{"formula": "AsGa", "case": "Hᵢ–Cu_{Ga} complex, charge state -1", "xc": "r2SCAN meta-GGA", "remark": "such values missed their lab check; one k-point can split like atoms by about 0.3 eV", "defect-induced change in the 3d binding energy of one arsenic atom 2.4 Å from the center of the defect (initial-state model, relative to the perfect crystal) [eV]": 0.02, "initial-state As 3d BE shift vs. the perfect crystal (avg. of 3 atoms, 2.6 Å from defect center) [eV]": -0.68}
{"formula": "CuAu-I ordered InGaAs2", "sg": "P-4m2", "case": "Re on Ga's site, In and Ga in alternate (001) planes (the real alloy is mostly random), charge 0", "xc": "r2SCAN meta-GGA", "remark": "such values missed their lab check; one k-point can split like atoms by about 0.3 eV", "initial-state As 3d BE shift vs. the perfect crystal (avg. of 4 atoms, 2.4 Å from defect center) [eV]": 0.00}